Computed values

| Formula | Space group | Case | Functional | Net moment [μB/atom] |
|---|---|---|---|---|
| orthorhombic MnSO4 | Cmcm | +3% shear strain between [010] and [100] | PBEsol | 0.83 |